With r2SCAN, we obtain for Sc6CO2N3 (space group C2/m) a L* of 54, a CIE a* of -4, a CIELAB b* of -4 and a CIELAB chroma C* of 6.
With r2SCAN, we obtain for Ta3Rh7 (space group C2/m) an ε_1 at 633 nm of 11 and an imaginary part of the relative permittivity at 633 nm of 32.
Calculations on RbLaCdCl6 (space group P-31c) with r²SCAN+rVV10 yield a band center ε_4d − E_VBM of occupied Cd states of -6.06 eV, a n(Cl 3p) per atom summed over filled states of 5.6 and a band center ε_3p − E_VBM of occupied Cl states of -0.87 eV.
Calculations on CaLaPd5Ga2 (space group P4/mmm) with r2SCAN yield an imaginary part of the dielectric constant due to interband transitions at 3 eV of 8.8 and an imaginary part of the dielectric constant due to interband transitions at 5 eV of 7.2.
Calculations on Mo5B2P (space group I4/mcm) with r2SCAN yield an electric field gradient V_zz at B of 0.50 ×10²¹ V/m², a quadrupole asymmetry parameter for boron of 0.38, a magnitude of the B quadrupole coupling constant of 0.487 MHz, a highest nuclear quadrupole resonance frequency of boron of 0.249 MHz, an electric field gradient V_zz at P of 3.10 ×10²¹ V/m² and a quadrupole asymmetry parameter for phosphorus of 0.00.
Calculations on NbRu5Ga4 (space group P4/mmm) with r2SCAN yield a DOS at the Fermi level of 0.57 per eV per atom.
With r2SCAN, we obtain for Zr2Ta4Zn3C3 (space group C2/c) an average volume of zirconium atoms by Bader partitioning of 14.7 Å3, an average volume of tantalum atoms by Bader partitioning of 14.4 Å3, an average volume of zinc atoms by Bader partitioning of 18.6 Å3 and an average volume of carbon atoms by Bader partitioning of 11.8 Å3.
Calculations on Ba3La2UP6 (space group C2/m) with HSE06 yield a computed energy gap of 1.07 eV.